Computed values

AlP [No. 136], uniaxial ε_[001] = +3%, ε⊥ = 0 / DFT (r2SCAN) / mean nearest-neighbour distance 2.389 Å / shortest P–X distance (X in the first shell) 2.389 Å / longest center-to-vertex distance in the P coordination polyhedron 2.401 Å
Mg2AgAu4 [I4/mmm] / TM / V/N 18.4 A^3/atom
Sc2HfAu [No. 123], constrained to the Sc2HfCu lattice / DFT (PBEsol) / frequency of the lowest Γ-point optical mode (negative values denote imaginary frequencies) 86.34 cm^-1
Tl3AsO4 [P63] / DFT (r2SCAN) / static dielectric constant 12.1
InAlPAs [No. 160] / DFT (r2SCAN) / V/N 24.2 A^3/atom
YFe2Zn [No. 160] / DFT (r2SCAN) / mean density of states in a window of roughly ±0.2 eV centred on EF 0.646 states/eV per atom / mean Fermi velocity ⟨vF⟩ 2.984 10⁵ m/s / spin polarization near EF -35.50 % / maximum site-projected spin moment 2.618 μB
Pt4Ag [No. 12] / EAM (force field) / frequency of the highest optical mode at Γ in the computed cell 217.3 cm^-1
BeO [No. 176] / PET-OMAD-S (machine-learned potential) (remark: without LO-TO splitting) / highest Γ-point phonon frequency 1039 cm^-1; vs experiment: BeO (bromellite, P63mc): highest zone-centre phonon = 1097 cm⁻¹ (Raman)
VW2MoSi8 [P4/mmm] / PET-OMat-S (machine-learned potential) / incompressibility 199 GPa
SrPbSe2 [No. 166] / DFT (r2SCAN) / V/N 30.4 A^3/atom
YZr2B6 [No. 191] / optB86b-vdW / mean density of states in a window of roughly ±0.2 eV centred on EF 0.174 states/eV per atom
TiIrCu [I4mm] / DFT (LDA) (remark: doubtful: it includes the strain energy of another functional's geometry) / formation energy -0.46 eV per atom
Mg3Nb2O8 [No. 12] / DFT (PBEsol) / isotropic shear modulus μ (Hill approximation) 53.47 GPa / Young's modulus E in the Hill approximation 138.5 GPa / Poisson's ratio from the Hill-averaged bulk and shear moduli 0.295 / vL (polycrystal) 6.626 km s⁻¹ / polycrystalline shear wave velocity 3.572 km s⁻¹
InGa4BP6 [No. 156] / PET-MAD-S 1.6+D3(BJ) (machine-learned potential) / formation energy -0.32 eV per atom
InNiSn [F-43m] / DFT (PBEsol) / frequency of the lowest Γ-point optical mode (negative values denote imaginary frequencies) 142.0 cm^-1 / λe-ph 0.261 / average distance an electron travels between collisions at 300 K 17.60 nm
KTlPbI4 [No. 8] / hybrid DFT (HSE06) / frequency of the highest optical mode at Γ in the computed cell 99.39 cm^-1 / Tl2PbI4–K2PbI4 mixing energy (C2/m endmembers as reference) -0.147 meV/atom
Ba2PI [No. 166] / AM05 / frequency of the lowest Γ-point optical mode (negative values denote imaginary frequencies) 51.73 cm^-1
ZrAgSi [No. 187] / TPSS / mean density of states in a window of roughly ±0.2 eV centred on EF 0.517 states/eV per atom / mean Fermi velocity ⟨vF⟩ 2.809 10⁵ m/s
MgHfIrAl [No. 216] / DFT (PBEsol) (remark: without LO-TO splitting) / highest Γ-point phonon frequency 340 cm^-1
InGa5Sb6 [No. 115] / HSEsol / calculated minimum direct band gap 0.520 eV
ZnPd2Cu [No. 225], +1.6% equibiaxial strain in (110), other strain components zero / DFT (PBEsol) / mean density of states in a window of roughly ±0.2 eV centred on EF 0.180 states/eV per atom / mean Fermi velocity ⟨vF⟩ 9.291 10⁵ m/s / strain energy per atom 8.255 meV/atom / average in-plane stress (tensile positive) 5.922 GPa
GaAl2Sb3 [P3m1], at 8 GPa / RS-DDH / calculated minimum direct band gap 1.484 eV
K2ThSb2 [No. 164] / HISS+SOC / calculated Eg 1.06 eV
CdNSe3 [No. 148] / HSE06+D3(BJ) / V/N 20.0 A^3/atom
Ba3Ca3SeS5 [No. 8] / DFT (r2SCAN) / average distance between S and its 6 nearest neighbours 3.046 Å / average distance between Se and its 6 nearest neighbours 3.104 Å
SnZnSe2 [No. 160], under 4 GPa / PET-OMat-S+D3(BJ) (machine-learned potential) / V/N 24.1 A^3/atom
laitakarite (Bi4Se3) / GFN1-xTB (tight binding) / frequency of the lowest Γ-point optical mode (negative values denote imaginary frequencies) 26.73 cm^-1
NbPt2 [No. 139] / RPA@r2SCAN / formation energy -0.73 eV per atom
double perovskite LiLa2TaO6 / hybrid DFT (HSE06) / calculated Eg 5.62 eV
Ba2Pd2Si3Ge3 [No. 5] / BLYP / V/N 22.8 A^3/atom
Ti8Pb3Ge [No. 44] / vdW-DF3-opt2 (remark: doubtful: it includes the strain energy of another functional's geometry) / formation energy -0.18 eV per atom
Ba4Pt [No. 221] / SevenNet-0 (machine-learned potential) / V/N 52.6 A^3/atom